HSE06+D3(BJ) predicts that an arsenic-for-sulfur substitution (site 5 of 5) in ordered ZrS<sub>1.25</sub>Se<sub>0.25</sub>Te<sub>0.5</sub> in Pm, No. 6 (1 in 15) (remark: doubtful) has a substitution energy E<sub>sub</sub> of 2.4 eV.
r2SCAN predicts that neutral germanium on the gold site (next to 6 Sb) in Au<sub>4</sub>GeSb<sub>3</sub> in Pm-3m, No. 221 (32-atom cell) (remark: doubtful) has a N(E) within ~0.4 eV of E<sub>F</sub> of 0.458 states/eV per atom.
PBEsol predicts that the (10-10) facet of AuIn in P6<sub>3</sub>/mmc, No. 194 (14.9 Å film) (remark: doubtful) has a N(E) within ~0.2 eV of E<sub>F</sub> of 0.420 states/eV per atom.
r2SCAN gives Sc<sub>2</sub>Co<sub>3</sub>Cu<sub>2</sub>Au<sub>2</sub> in Fmm2, No. 42 a ΔE<sub>f</sub> of -0.4 eV atom⁻¹.
HISS predicts that the (100) facet of Ti<sub>4</sub>Mo in I4/m, No. 87 (7.2 Å film) has a calculated band gap of 0.0 eV.
sX-LDA predicts that the (010) surface of Fr4RbBr5 in Immm (10.9 Å film) has an E<sub>vac</sub> − E<sub>VBM</sub> of 6.3 eV.
PBEsol predicts that a neutral missing hafnium atom in a sheet of Hf<sub>2</sub>ZrS<sub>2</sub>Se<sub>4</sub> (27-atom cell, from the pure elements) (remark: doubtful: the cell, or its vacuum, may be too small for this result) has a ΔE<sub>f</sub> of 7.2 eV.
MACE-MPA-0 (machine-learned potential) gives an aluminum-for-gallium substitution in CaAg<sub>3</sub>Ga<sub>2</sub> in P6/mmm, No. 191 (1 in 12) a substitution energy E<sub>sub</sub> of 0.0 eV.
HSE06 predicts that the (010) facet of Cu<sub>2</sub>GeSe<sub>2</sub>Te in Imm2, No. 44 (11.9 Å film) (remark: doubtful: this k-mesh is coarse for a metal) has an E<sub>vac</sub> − E<sub>VBM</sub> of 5.0 eV.
GAM gives Cd substituting for Na in NaTl2MnCl6 in I4/m (1 in 5) a total spin magnetic moment of the cell of 21 Bohr magnetons and a maximum spin magnetic moment on a single atom of 4.088 Bohr magnetons.
PBEsol+DMFT gives L12 TiPd<sub>3</sub> in Pm-3m, No. 221 a maximum PM-phase persistent d-shell moment of 0.221 Bohr magnetons and a maximum equal-time d-shell moment of 1.602 Bohr magnetons.
PBEsol gives Hf2Ti2Ni4SiGe3 in Cm (remark: doubtful) an average electron effective mass of 0.74 mₑ.
mBEEF predicts that the (100) facet of ZrAu<sub>3</sub> in Pmmn, No. 59 (4.8 Å film) (remark: doubtful: it includes the strain energy of another functional's geometry) has a γ<sub>surf</sub> of 1.0 J/m^2.
LDA predicts that ordered Y<sub>3</sub>Ta<sub>0.5</sub>Nb<sub>0.5</sub>O<sub>7</sub> in C2, No. 5 (remark: doubtful: it includes the strain energy of another functional's geometry) has an alloy formation enthalpy from the C2221 parent compounds Y<sub>3</sub>TaO<sub>7</sub> and Y<sub>3</sub>NbO<sub>7</sub> of 0.083 meV per atom.
r2SCAN predicts that PtPS in P2<sub>1</sub>3, No. 198 has a N(E) within ~0.4 eV of E<sub>F</sub> of 0.457 states/eV per atom.
r2SCAN gives Rb<sub>2</sub>NaMnO<sub>4</sub> in P2<sub>1</sub>/m, No. 11 a maximum spin magnetic moment on a single atom of 1.547 Bohr magnetons.
PBEsol gives Ti2Pt2InSb in I-42d a ΔE<sub>f</sub> of -0.8 eV atom⁻¹.
PBEsol gives neutral interstitial germanium in Ba<sub>2</sub>CuGa<sub>3</sub>Ge<sub>4</sub> in P-4m2, No. 115 (30-atom cell) a N(E) within ~0.4 eV of E<sub>F</sub> of 0.327 states/eV per atom.
r2SCAN predicts that a neutral Hg vacancy (next to 2 S and 2 Se) in Hg2Zn5S6Se in P1 (28-atom cell, from the pure elements) has a ΔE<sub>f</sub> of 2.1 eV.
SOGGA gives the (10-10) facet of Zr<sub>6</sub>CN<sub>2</sub> in P-31m, No. 162 (19.6 Å film) an electron work function of 3.0 eV.
PBEsol predicts that RhB in P63/mmc has a ΔE<sub>f</sub> of -0.4 eV atom⁻¹.
HSE12 gives antiperovskite Ca<sub>3</sub>SnO in Pm-3m, No. 221 a calculated largest energy gap near the Fermi level of 0.585 eV and a calculated highest occupied to lowest unoccupied eigenvalue gap of 0.585 eV.
PBEsol predicts that W<sub>4</sub>Mo<sub>5</sub> in I4/mmm, No. 139 has a N(E) within ~0.2 eV of E<sub>F</sub> of 0.543 states/eV per atom.
PBEsol predicts that the (11-20) facet of CaAg<sub>2</sub>S<sub>2</sub> in P-3m1, No. 164 (4.1 Å film) has a γ<sub>surf</sub> of 0.6 J/m^2.